Relaxed structures from a DFT study of a Ge vacancy near the interface of HfO2 on Ge(001)

They can include metastable forms and reference structures, such as a clean host or a free molecule. Learned potentials proposed many of the starting structures, and made any amorphous part.

A periodic cell (Ge87H4Hf37O86, charge -1, net moment 1 μB), relaxed in r2SCAN:
214
Lattice="11.3521 0 0 0 11.3521 0 -0.0988 -0.4446 27.7928" pbc="T T T"
Ge 11.088 8.834 0.434
Ge 0.419 2.472 0.5
Ge 8.188 5.523 0.528
Ge 5.881 7.945 0.511
Ge 2.719 0.067 0.608
Ge 8.771 0.02 0.68
Ge 5.15 3.23 0.679
Ge 3.344 5.011 0.694
Ge 9.852 7.042 1.665
Ge 7.088 9.818 1.713
Ge 4.242 1.379 1.977
Ge 1.518 4.084 1.999
Ge 4.245 6.884 2.003
Ge 1.332 9.922 1.959
Ge 10.134 1.418 2.091
Ge 6.97 4.1 2.057
Ge 11.316 5.614 3.162
Ge 8.501 8.43 3.23
Ge 2.804 8.439 3.277
Ge 5.69 11.218 3.253
Ge 8.508 2.743 3.388
Ge 2.824 2.668 3.518
Ge 5.664 5.555 3.522
Ge 0.081 11.283 3.544
Ge 9.934 4.235 4.717
Ge 1.379 6.989 4.66
Ge 9.899 9.811 4.739
Ge 4.193 9.908 4.743
Ge 7.031 1.313 4.764
Ge 7.116 7.054 4.761
Ge 4.28 4.055 4.923
Ge 1.529 1.272 5.02
Ge 8.486 -0.096 6.126
Ge 2.797 5.585 6.125
Ge -0.012 8.399 6.127
Ge 5.639 8.457 6.121
Ge -0.014 2.784 6.185
Ge 8.512 5.625 6.175
Ge 3.147 0.049 6.515
Ge 5.5 2.452 6.452
Ge 7.039 4.123 7.467
Ge 4.201 7.025 7.54
Ge 1.443 9.855 7.468
Ge 7.023 9.91 7.537
Ge 9.88 1.346 7.565
Ge 1.425 4.192 7.589
Ge 9.921 7.041 7.578
Ge 5.498 0.077 8.782
Ge -0.008 -0.111 8.91
Ge 2.932 2.718 8.911
Ge 5.64 5.571 8.905
Ge 8.472 2.806 8.964
Ge -0.021 5.615 9.034
Ge 2.758 8.423 8.966
Ge 8.491 8.51 9.007
Ge 1.414 1.342 10.271
Ge 7.022 1.351 10.305
Ge 7.043 7.024 10.288
Ge 4.209 9.897 10.272
Ge 4.22 4.21 10.4
Ge 9.939 4.164 10.405
Ge 9.944 9.907 10.445
Ge 1.356 7.045 10.456
Ge 2.776 -0.077 11.718
Ge 8.505 5.682 11.726
Ge 5.62 8.429 11.697
Ge 8.529 0.038 11.816
Ge 0.028 2.693 11.793
Ge 5.666 2.769 11.784
Ge 2.724 5.582 11.858
Ge -0.017 8.482 11.956
Ge 7.034 9.927 13.04
Ge 4.142 1.371 13.134
Ge 7.258 4.099 13.104
Ge 4.183 7.01 13.184
Ge 1.319 4.146 13.287
Ge 9.879 7.009 13.321
Ge 1.463 9.944 13.321
Ge 10.013 1.347 13.377
Ge 5.877 5.654 14.276
Ge 5.489 -0.164 14.418
Ge 10.798 5.102 14.515
Ge 8.173 8.376 14.524
Ge 9.097 3.299 14.574
Ge 3.17 8.749 14.612
Ge 2.61 2.538 14.673
O 6.759 7.224 14.693
Ge 0.238 0.087 14.898
O 4.377 10.007 15.23
O 1.455 1.345 15.523
H 6.3 0.493 15.553
H 11.25 5.359 15.94
O 5.831 5.202 15.995
O 3.511 2.831 16.127
O 2.586 8.45 16.218
O 7.974 8.815 16.24
O 8.682 3.012 16.282
O 10.87 10.792 16.34
O 2.989 5.62 16.352
O 8.453 5.928 16.664
Hf 6.563 7.106 16.841
O 0.008 7.905 17.007
O 4.943 8.053 17.198
O 4.312 0.536 17.339
Hf 1.822 6.898 17.419
O 8.076 0.486 17.489
O 5.764 3.016 17.487
Hf 7.478 4.168 17.455
Hf 3.968 4.393 17.541
O 2.067 10.643 17.523
Hf 4.004 9.801 17.55
Hf 2.41 1.308 17.706
O 0.248 5.636 17.912
Hf 6.199 1.095 17.957
Hf 0.236 9.704 18.035
O 2.185 3.326 18.117
Hf 9.816 6.701 18.179
Hf 8.158 9.808 18.151
O 6.092 10.271 18.188
O 5.821 5.605 18.351
Hf 9.721 1.536 18.516
O 7.583 7.698 18.515
O 0.482 1.197 18.572
O 9.841 8.604 18.81
O 2.796 5.671 18.89
O 1.861 8.322 18.887
O 9.844 10.883 18.862
O 8.016 2.699 18.961
O 10.444 3.466 18.963
O 8.308 5.24 18.959
Hf 0.885 4.27 19.293
O 3.939 9.882 19.569
O 2.872 1.122 19.749
O 5.743 0.964 19.856
O 4.243 3.75 19.867
Hf 6.764 6.428 19.921
O 0.592 10.21 20.052
O 7.733 10.173 20.13
O 10.229 6.125 20.168
Hf 9.055 4.018 20.463
O 5.951 8.154 20.505
O 10.06 1.377 20.608
Hf 5.728 10.233 20.571
Hf 0.99 0.851 20.658
Hf 2.411 9.094 20.748
O 1.237 2.872 20.826
Hf 3.396 5.425 20.848
Hf 4.422 2.079 20.899
O 1.243 5.443 21.01
Hf 9.558 10.4 20.973
O 7.842 5.436 21.325
O 3.341 7.351 21.33
O 5.36 5.773 21.469
O 10.449 3.935 21.916
Hf 10.979 6.733 21.936
O 9.536 8.575 21.9
O 8.057 3.013 22.043
O 4.177 9.546 22.033
O 2.019 10.836 21.985
O 0.893 8.314 22.126
O 5.431 0.321 22.22
O 10.911 -0.134 22.359
O 8.369 0.144 22.364
Hf 5.163 7.756 22.401
O 3.208 1.745 22.474
O 5.341 3.14 22.509
O 3.041 4.387 22.536
Hf 1.014 3.887 22.631
O 6.752 9.214 22.72
Hf 9.666 1.841 22.751
Hf 6.775 4.496 22.762
Hf 3.65 -0.126 23.297
O 0.349 2.054 23.403
O 9.538 6.43 23.357
O 6.767 6.697 23.369
Hf 0.606 9.871 23.448
O 0.653 5.722 23.521
Hf 8.382 8.194 23.644
Hf 6.804 -0.2 23.741
Hf 3.856 3.205 23.984
O 4.606 7.492 24.327
O 2.446 9.855 24.292
O 9.532 3.392 24.424
O 10.341 9.048 24.432
O 9.323 0.961 24.622
O 5.011 10.428 24.619
O 1.872 3.686 24.673
O 7.367 4.559 24.716
O 6.751 1.606 24.756
O 4.86 4.728 24.809
O 3.115 1.39 24.917
O 7.984 9.882 24.89
O 0.309 -0.158 25.135
Hf 9.357 5.373 25.071
Hf 1.138 1.71 25.254
Hf 6.077 6.301 25.298
Hf 1.451 5.718 25.456
O 8.126 7.006 25.462
Hf 3.677 8.864 25.57
Hf 9.733 10.61 25.599
Hf 8.288 2.4 25.664
O 2.189 7.515 25.687
O 10.993 5.729 26.153
O 11.184 2.458 26.66
O 5.215 7.789 26.665
O 8.626 4.113 26.94
O 2.562 4.945 26.949
H 0.301 8.038 26.905
O 8.539 0.59 26.999
H 5.528 2.394 27.058
O 3.381 9.961 27.225
O 1.583 0.886 27.574
O 6.708 6.05 27.599
O 9.867 9.767 27.588

A periodic cell (Ge87H4Hf37O86), relaxed in r2SCAN:
214
Lattice="11.3521 0 0 0 11.3521 0 -0.0988 -0.4446 27.7928" pbc="T T T"
Ge 11.089 8.838 0.42
Ge 0.428 2.472 0.507
Ge 8.194 5.524 0.529
Ge 5.878 7.944 0.516
Ge 2.725 0.059 0.612
Ge 8.77 0.027 0.678
Ge 5.153 3.232 0.676
Ge 3.341 5.011 0.698
Ge 9.861 7.043 1.655
Ge 7.085 9.827 1.718
Ge 4.244 1.381 1.975
Ge 1.528 4.078 2.016
Ge 4.248 6.879 2.02
Ge 1.333 9.917 1.957
Ge 10.136 1.417 2.102
Ge 6.973 4.098 2.054
Ge 11.32 5.614 3.154
Ge 8.505 8.433 3.217
Ge 2.799 8.439 3.28
Ge 5.687 11.23 3.261
Ge 8.506 2.75 3.392
Ge 2.837 2.659 3.529
Ge 5.678 5.548 3.529
Ge 0.087 11.276 3.546
Ge 9.938 4.238 4.71
Ge 1.381 6.987 4.657
Ge 9.899 9.812 4.732
Ge 7.037 1.304 4.781
Ge 7.123 7.058 4.754
Ge 4.21 9.9 4.751
Ge 4.281 4.048 4.939
Ge 1.537 1.274 5.032
Ge 2.801 5.594 6.123
Ge 11.327 8.385 6.112
Ge 5.651 8.45 6.126
Ge 8.494 11.248 6.133
Ge -0.021 2.784 6.179
Ge 8.532 5.644 6.162
Ge 3.083 -0.028 6.529
Ge 5.585 2.531 6.471
Ge 7.091 4.169 7.501
Ge 4.206 7.027 7.541
Ge 1.409 9.813 7.499
Ge 7.037 9.896 7.536
Ge 9.883 1.346 7.564
Ge 1.403 4.215 7.565
Ge 9.923 7.046 7.583
Ge 5.477 0.093 8.707
Ge -0.02 -0.115 8.918
Ge 2.874 2.774 8.919
Ge 5.651 5.591 8.914
Ge 8.489 2.806 8.976
Ge -0.023 5.621 9.041
Ge 2.762 8.411 8.979
Ge 8.495 8.511 9.014
Ge 4.212 9.916 10.249
Ge 1.418 1.333 10.264
Ge 7.002 1.355 10.277
Ge 7.052 7.035 10.301
Ge 4.236 4.213 10.392
Ge 9.948 4.167 10.412
Ge 1.356 7.042 10.463
Ge 9.941 9.904 10.454
Ge 2.787 -0.07 11.714
Ge 8.513 5.689 11.732
Ge 5.621 8.453 11.689
Ge 8.513 0.043 11.799
Ge 0.04 2.704 11.796
Ge 5.665 2.764 11.78
Ge 2.723 5.578 11.858
Ge -0.016 8.482 11.963
Ge 7.033 9.937 13.043
Ge 4.144 1.375 13.136
Ge 7.26 4.1 13.089
Ge 4.19 7.016 13.17
Ge 1.328 4.148 13.296
Ge 9.885 7.012 13.331
Ge 1.469 9.947 13.311
Ge 10.014 1.345 13.357
Ge 5.883 5.658 14.267
Ge 5.489 -0.16 14.423
Ge 10.798 5.101 14.524
Ge 8.174 8.382 14.523
Ge 9.093 3.299 14.562
Ge 3.171 8.75 14.609
Ge 2.608 2.535 14.678
O 6.764 7.227 14.677
Ge 0.237 0.084 14.894
O 4.373 10.009 15.22
O 1.446 1.345 15.509
H 6.3 0.497 15.555
O 5.833 5.201 15.978
H 11.258 5.339 15.951
O 3.51 2.822 16.127
O 2.582 8.444 16.206
O 7.975 8.816 16.233
O 8.665 3.008 16.257
O 10.87 10.781 16.327
O 2.99 5.615 16.35
O 8.456 5.925 16.654
Hf 6.564 7.104 16.834
O 0.011 7.901 17.005
O 4.946 8.058 17.178
O 4.314 0.533 17.34
Hf 1.824 6.894 17.418
O 8.077 0.484 17.491
O 5.761 3.017 17.485
Hf 7.475 4.165 17.452
Hf 3.964 4.388 17.545
O 2.068 10.64 17.516
Hf 4.007 9.801 17.557
Hf 2.412 1.303 17.718
O 0.25 5.629 17.902
Hf 6.201 1.096 17.962
Hf 0.239 9.7 18.037
O 2.183 3.323 18.117
Hf 9.818 6.696 18.174
Hf 8.157 9.805 18.152
O 6.092 10.271 18.189
O 5.823 5.604 18.337
Hf 9.723 1.529 18.523
O 7.578 7.698 18.507
O 0.483 1.188 18.572
O 9.841 8.597 18.807
O 2.795 5.669 18.891
O 1.864 8.322 18.883
O 9.847 10.875 18.86
O 8.015 2.7 18.951
O 10.444 3.461 18.959
O 8.309 5.241 18.951
Hf 0.883 4.27 19.295
O 3.939 9.879 19.571
O 2.873 1.117 19.751
O 5.744 0.963 19.861
O 4.243 3.748 19.867
Hf 6.762 6.427 19.915
O 0.593 10.205 20.053
O 7.733 10.17 20.129
O 10.235 6.116 20.163
Hf 9.057 4.02 20.458
O 5.952 8.152 20.506
O 10.057 1.372 20.607
Hf 5.729 10.232 20.574
Hf 0.99 0.847 20.662
O 1.237 2.868 20.825
Hf 3.395 5.422 20.849
Hf 2.41 9.09 20.751
Hf 4.424 2.079 20.904
O 1.243 5.441 21.013
Hf 9.557 10.394 20.974
O 7.845 5.439 21.319
O 3.341 7.347 21.331
O 5.362 5.77 21.463
O 10.449 3.932 21.912
Hf 10.976 6.732 21.934
O 9.534 8.571 21.901
O 8.058 3.012 22.038
O 4.175 9.542 22.037
O 2.018 10.833 21.988
O 0.891 8.313 22.13
O 5.43 0.318 22.222
O 10.91 -0.133 22.36
O 8.366 0.139 22.363
Hf 5.162 7.751 22.4
O 3.209 1.743 22.479
O 5.341 3.146 22.512
O 3.042 4.388 22.541
Hf 1.014 3.888 22.631
Hf 9.665 1.84 22.747
O 6.751 9.209 22.723
Hf 6.78 4.496 22.754
Hf 3.648 -0.128 23.299
O 0.347 2.055 23.403
O 9.533 6.429 23.355
O 6.762 6.685 23.373
O 0.644 5.72 23.524
Hf 0.602 9.87 23.451
Hf 8.379 8.194 23.647
Hf 6.803 -0.199 23.742
Hf 3.857 3.204 23.99
O 4.607 7.492 24.332
O 2.439 9.86 24.302
O 9.535 3.394 24.423
O 10.334 9.052 24.435
O 9.297 0.967 24.62
O 5.007 10.422 24.621
O 1.871 3.689 24.677
O 7.365 4.54 24.719
O 6.725 1.609 24.753
O 4.85 4.724 24.837
O 3.11 1.391 24.923
O 7.977 9.88 24.896
O 0.297 -0.149 25.137
Hf 9.36 5.376 25.067
Hf 1.136 1.716 25.25
Hf 6.071 6.295 25.299
Hf 1.446 5.72 25.455
O 8.121 6.997 25.465
Hf 8.261 2.421 25.645
Hf 3.678 8.865 25.567
Hf 9.723 10.62 25.596
O 2.186 7.516 25.687
O 10.989 5.739 26.157
O 11.202 2.471 26.674
O 5.207 7.777 26.675
O 8.623 4.112 26.945
H 0.311 8.054 26.891
O 8.535 0.598 27.006
O 2.545 4.951 26.967
H 5.529 2.386 27.058
O 3.394 9.953 27.238
O 1.579 0.872 27.592
O 6.713 6.055 27.618
O 9.862 9.769 27.592

A periodic cell (Ge87H4Hf37O86, charge +2), relaxed in r2SCAN:
214
Lattice="11.3521 0 0 0 11.3521 0 -0.0988 -0.4446 27.7928" pbc="T T T"
Ge 0.321 2.382 0.491
Ge 5.841 7.877 0.521
Ge 11.128 8.672 0.455
Ge 5.109 3.166 0.621
Ge 3.269 4.916 0.602
Ge 8.143 5.463 0.555
Ge 2.637 11.339 0.644
Ge 8.836 11.171 0.713
Ge 9.828 6.955 1.682
Ge 7.071 9.727 1.719
Ge 4.2 1.327 1.925
Ge 1.45 4.037 1.946
Ge 6.912 4.014 2.042
Ge 4.188 6.77 1.963
Ge 1.31 9.821 1.992
Ge 10.069 1.337 2.132
Ge 11.274 5.543 3.159
Ge 2.759 8.312 3.246
Ge 8.475 8.349 3.235
Ge 5.677 11.198 3.192
Ge 2.804 2.647 3.437
Ge 8.442 2.682 3.408
Ge 5.632 5.473 3.516
Ge 0.04 11.18 3.542
Ge 4.266 9.764 4.625
Ge 9.881 4.189 4.713
Ge 1.341 6.917 4.659
Ge 9.856 9.751 4.749
Ge 6.995 1.211 4.785
Ge 7.067 6.999 4.76
Ge 1.408 1.376 4.91
Ge 4.192 4.012 4.915
Ge 2.702 11.037 6.022
Ge 2.768 5.567 6.133
Ge 11.285 8.315 6.108
Ge 8.486 11.208 6.142
Ge 11.282 2.802 6.216
Ge 8.461 5.57 6.167
Ge 5.653 8.427 6.16
Ge 5.532 2.491 6.411
Ge 4.194 6.999 7.528
Ge 9.86 1.328 7.561
Ge 7.024 4.115 7.563
Ge 1.404 4.204 7.6
Ge 9.884 6.981 7.596
Ge 1.336 9.747 7.567
Ge 7.062 9.873 7.571
Ge 5.667 0.101 8.843
Ge -0.022 -0.08 8.935
Ge 2.927 2.799 8.921
Ge 5.64 5.608 8.946
Ge 8.513 2.808 8.989
Ge 2.815 8.415 8.981
Ge 8.525 8.492 9.035
Ge -0.004 5.638 9.053
Ge 1.456 1.359 10.243
Ge 4.257 9.937 10.239
Ge 7.066 7.048 10.326
Ge 7.107 1.388 10.375
Ge 4.244 4.243 10.426
Ge 9.959 4.198 10.406
Ge 1.383 7.074 10.466
Ge 9.97 9.906 10.469
Ge 2.839 -0.04 11.673
Ge 8.537 5.712 11.748
Ge 5.647 8.488 11.718
Ge 0.063 2.749 11.765
Ge 5.702 2.803 11.796
Ge 8.596 0.053 11.868
Ge 2.747 5.631 11.881
Ge 0.035 8.52 11.98
Ge 4.178 1.396 13.093
Ge 7.278 4.141 13.109
Ge 7.056 9.982 13.07
Ge 4.198 7.072 13.215
Ge 1.345 4.175 13.261
Ge 9.926 7.047 13.327
Ge 1.548 10.007 13.28
Ge 10.102 1.404 13.372
Ge 5.907 5.717 14.276
Ge 5.518 -0.084 14.443
Ge 10.843 5.14 14.518
Ge 8.228 8.425 14.52
Ge 2.707 2.625 14.611
Ge 9.129 3.353 14.559
O 6.811 7.282 14.679
Ge 3.21 8.837 14.656
Ge 0.423 0.217 14.867
O 4.389 10.114 15.255
O 1.626 1.446 15.537
H 6.311 0.602 15.562
O 3.863 3.248 15.703
H -0.039 5.383 15.942
O 5.871 5.294 15.993
O 8.68 3.074 16.236
O 2.563 8.55 16.225
O 8.075 8.887 16.229
O 11.057 10.807 16.229
O 3.037 5.805 16.252
O 8.5 6 16.642
Hf 6.627 7.178 16.841
O -0.015 7.96 17.035
O 5.021 8.181 17.139
Hf 4.057 4.512 17.348
Hf 7.511 4.231 17.441
Hf 1.862 6.954 17.41
O 8.086 0.604 17.539
O 4.346 0.684 17.46
O 5.795 3.114 17.498
Hf 4.115 9.902 17.631
O 2.143 10.681 17.582
O 2.341 3.327 17.888
O 0.298 5.666 17.86
Hf 2.417 1.282 18.004
Hf 0.323 9.767 17.964
Hf 6.243 1.237 18.107
Hf 8.146 9.92 18.116
Hf 9.869 6.761 18.169
O 6.164 10.395 18.163
O 5.847 5.714 18.324
O 7.655 7.799 18.505
Hf 9.729 1.59 18.61
O 0.483 1.308 18.662
O 9.941 10.888 18.657
O 2.863 5.656 18.797
O 10.461 3.543 18.909
O 8.31 5.319 18.934
O 1.941 8.383 18.866
O 8.008 2.777 18.958
O 9.979 8.616 19.035
Hf 0.993 4.226 19.138
O 4.07 9.928 19.64
Hf 6.793 6.518 19.918
O 5.806 0.974 20.011
O 2.838 1.081 19.953
O 4.23 3.696 19.984
O 0.616 10.296 20.018
O 10.248 6.133 20.078
O 7.902 10.234 20.159
Hf 9.126 4.159 20.429
O 6.004 8.227 20.554
O 10.019 1.475 20.654
O 1.192 2.912 20.741
Hf 2.45 9.141 20.728
Hf 9.839 9.913 20.702
Hf 3.405 5.417 20.798
Hf 5.865 10.293 20.781
Hf 0.867 0.906 20.901
O 1.304 5.404 20.869
Hf 4.43 2.064 21.055
O 7.876 5.55 21.309
O 3.338 7.377 21.267
O 5.37 5.798 21.426
O 10.473 4.375 21.925
Hf 10.874 6.617 21.929
O 0.77 8.299 21.947
O 9.393 8.33 21.855
O 8.091 3.13 21.98
O 4.13 9.576 22.079
O 1.908 10.833 22.088
O 10.707 10.952 22.261
O 5.309 0.358 22.396
Hf 5.091 7.776 22.394
O 3.11 1.778 22.544
Hf 0.985 3.937 22.513
O 8.041 0.344 22.587
O 3.024 4.455 22.567
Hf 9.404 1.697 22.698
O 5.308 3.156 22.673
Hf 6.767 4.545 22.695
O 6.67 9.292 22.751
O 0.271 1.928 23.031
Hf 3.527 -0.134 23.399
O 9.491 6.393 23.447
O 6.692 6.743 23.353
Hf 0.565 9.719 23.399
O 0.753 5.828 23.458
Hf 8.308 8.149 23.666
Hf 6.672 -0.206 23.956
Hf 3.71 3.255 24.039
O 2.412 9.644 24.232
O 4.529 7.471 24.326
O 9.486 3.349 24.44
O 10.299 8.917 24.403
O 1.622 3.627 24.571
O 7.241 4.639 24.635
O 9.617 0.904 24.688
O 4.861 10.445 24.765
O 2.816 1.348 24.929
O 7.99 9.865 24.922
Hf 0.829 1.662 25.012
O 4.669 4.722 24.994
O 0.371 -0.331 25.086
O 6.954 1.505 25.06
Hf 9.217 5.338 25.098
Hf 5.978 6.269 25.276
Hf 1.351 5.678 25.406
O 8.021 7.007 25.495
Hf 3.587 8.788 25.611
Hf 9.791 10.464 25.602
Hf 8.574 2.234 25.844
O 2.124 7.43 25.834
O 10.909 5.677 26.119
O 10.975 2.273 26.657
O 5.163 7.736 26.696
O 2.427 4.734 26.877
H 5.498 2.315 27.017
O 8.564 4.064 26.96
H 0.46 7.886 26.984
O 8.67 0.41 27.068
O 3.293 9.884 27.274
O 9.92 9.587 27.613
O 1.41 0.731 27.686
O 6.676 5.995 27.652

A periodic cell (Ge87H4Hf37O86, charge +4), relaxed in r2SCAN:
214
Lattice="11.3521 0 0 0 11.3521 0 -0.0988 -0.4446 27.7928" pbc="T T T"
Ge 11.035 8.807 0.384
Ge 0.406 2.439 0.481
Ge 5.823 7.925 0.542
Ge 2.673 0.003 0.637
Ge 3.302 4.976 0.607
Ge 8.134 5.506 0.564
Ge 8.712 -0.002 0.688
Ge 5.125 3.211 0.652
Ge 9.813 7.028 1.645
Ge 7.056 9.788 1.714
Ge 4.202 1.364 1.931
Ge 1.479 4.091 1.948
Ge 1.284 9.857 1.943
Ge 4.182 6.826 1.986
Ge 10.074 1.417 2.079
Ge 6.92 4.065 2.065
Ge 11.272 5.598 3.121
Ge 2.723 8.358 3.237
Ge 8.468 8.402 3.216
Ge 5.658 11.22 3.19
Ge 2.802 2.681 3.433
Ge 8.469 2.741 3.393
Ge 5.641 5.535 3.514
Ge 0.007 11.22 3.487
Ge 4.249 9.793 4.623
Ge 7.031 1.219 4.737
Ge 9.894 4.237 4.7
Ge 1.325 6.949 4.651
Ge 9.851 9.786 4.732
Ge 7.075 7.046 4.755
Ge 1.388 1.386 4.876
Ge 4.173 4.079 4.875
Ge 2.688 11.065 6.016
Ge 2.748 5.593 6.129
Ge 11.273 8.345 6.091
Ge 5.638 8.448 6.15
Ge 8.475 11.219 6.145
Ge 5.631 2.631 6.248
Ge 11.276 2.817 6.195
Ge 8.48 5.619 6.151
Ge 9.86 1.338 7.547
Ge 4.192 7.006 7.518
Ge 1.41 4.188 7.587
Ge 7.063 4.15 7.552
Ge 9.892 7.007 7.59
Ge 1.336 9.752 7.554
Ge 7.018 9.905 7.567
Ge 11.31 -0.102 8.937
Ge 5.594 0.11 8.855
Ge 2.904 2.764 8.945
Ge 5.636 5.607 8.948
Ge 8.512 2.799 9.004
Ge -0.019 5.623 9.042
Ge 2.793 8.398 8.986
Ge 8.496 8.496 9.009
Ge 4.233 9.907 10.235
Ge 1.425 1.312 10.261
Ge 7.074 7.025 10.32
Ge 7.088 1.38 10.363
Ge 4.256 4.213 10.411
Ge 9.95 4.184 10.423
Ge 1.366 7.051 10.462
Ge 9.944 9.881 10.456
Ge 2.813 -0.082 11.701
Ge 5.66 8.494 11.703
Ge 0.078 2.726 11.794
Ge 5.673 2.763 11.812
Ge 8.512 5.68 11.792
Ge 8.58 0.031 11.854
Ge 2.736 5.584 11.869
Ge -0.014 8.468 11.984
Ge 4.155 1.352 13.098
Ge 7.235 4.092 13.121
Ge 4.213 7.057 13.126
Ge 7.058 9.965 13.073
Ge 1.341 4.166 13.304
Ge 1.474 9.976 13.265
Ge 10.064 1.383 13.354
Ge 9.899 7.009 13.373
Ge 5.54 -0.087 14.444
Ge 5.855 5.685 14.357
Ge 8.185 8.386 14.531
Ge 2.715 2.597 14.627
Ge 9.116 3.351 14.627
Ge 10.85 5.128 14.586
Ge 3.247 8.815 14.624
O 6.788 7.221 14.692
Ge 0.397 0.185 14.997
O 4.445 10.053 15.22
H 6.331 0.636 15.534
O 1.611 1.426 15.545
O 3.957 3.125 15.665
H -0.033 5.321 16.027
O 5.865 5.272 16.052
O 3.095 5.623 16.176
O 2.677 8.424 16.171
O 8.015 8.832 16.219
O 8.69 3.035 16.277
O 11.025 10.788 16.357
O 8.519 5.942 16.678
Hf 6.68 7.151 16.907
O 0.214 7.798 16.917
Hf 4.141 4.37 17.35
O 4.993 8.014 17.25
O 4.37 0.697 17.45
Hf 1.997 6.795 17.366
O 2.232 10.626 17.38
O 5.89 3.048 17.458
O 8.25 0.549 17.55
Hf 7.592 4.218 17.563
Hf 4.204 9.822 17.574
O 2.382 3.219 17.829
O 6.195 10.383 17.763
O 0.38 5.581 17.897
Hf 2.47 1.188 17.973
Hf 6.296 1.151 18.048
Hf 0.534 9.568 17.951
Hf 9.972 6.803 18.111
Hf 8.246 9.91 18.133
O 6.035 5.611 18.398
O 9.958 8.846 18.362
O 7.708 7.759 18.556
O 0.474 1.227 18.654
Hf 9.747 1.545 18.681
O 3.013 5.568 18.729
O 2.049 8.27 18.812
O 10.485 3.517 18.922
O 8.006 2.715 19.014
O 8.526 5.28 19.04
Hf 1.036 4.087 19.119
O 9.741 11.03 19.414
O 4.082 9.867 19.6
O 5.775 0.861 19.935
O 2.861 1.03 19.923
O 4.296 3.622 19.865
O 0.909 10.235 19.872
Hf 6.928 6.484 19.984
O 10.393 6.729 20.038
O 7.543 10.064 20.04
Hf 9.139 3.962 20.519
O 5.968 8.12 20.617
Hf 3.487 5.358 20.728
Hf 2.435 9.068 20.739
Hf 0.838 0.79 20.769
O 10.009 1.844 20.789
O 1.21 2.809 20.774
O 1.401 5.314 20.759
Hf 5.688 10.212 20.824
Hf 4.453 2.021 20.976
Hf 9.16 10.282 21.217
O 3.353 7.284 21.287
O 7.948 5.451 21.388
O 5.432 5.727 21.461
O 10.539 4.547 21.815
Hf 10.853 6.739 21.944
O 9.335 8.448 21.998
O 0.827 8.355 22.078
O 4.069 9.492 22.128
O 1.914 10.851 22.093
O 10.765 -0.193 22.217
O 8.111 3.072 22.153
O 8.14 0.176 22.383
O 5.342 0.294 22.373
Hf 5.08 7.669 22.424
O 3.191 1.742 22.537
Hf 1.056 3.984 22.472
O 3.097 4.378 22.476
O 5.37 3.117 22.554
Hf 9.534 1.78 22.827
Hf 6.764 4.523 22.763
O 6.678 9.237 22.793
O 0.231 2.127 23.228
Hf 3.533 -0.124 23.396
O 0.816 5.851 23.422
Hf 0.54 9.851 23.424
O 9.524 6.429 23.52
O 6.704 6.655 23.453
Hf 8.279 8.121 23.797
Hf 6.68 -0.217 23.954
Hf 3.825 3.192 23.979
O 4.536 7.464 24.38
O 10.245 9.077 24.445
O 2.314 9.843 24.396
O 9.493 3.294 24.49
O 8.944 0.873 24.623
O 1.804 3.704 24.555
O 4.902 10.407 24.726
O 7.309 4.448 24.763
O 6.46 1.623 24.889
O 4.787 4.71 24.871
O 0.117 -0.033 25.007
O 2.965 1.384 24.951
O 7.866 9.801 25.029
Hf 1.008 1.811 25.111
Hf 9.304 5.311 25.143
Hf 1.432 5.728 25.366
Hf 5.975 6.248 25.36
O 8.044 6.909 25.58
Hf 3.599 8.833 25.612
Hf 9.638 10.618 25.614
Hf 8.058 2.453 25.658
O 2.114 7.509 25.805
O 10.995 5.666 26.113
O 11.21 2.476 26.666
O 5.15 7.746 26.712
O 2.579 4.862 26.849
H 0.277 8.018 26.865
H 5.514 2.366 27.039
O 8.56 4.069 27.005
O 8.451 0.594 27.056
O 3.397 9.886 27.325
O 9.825 9.762 27.605
O 1.46 0.744 27.651
O 6.62 6 27.687
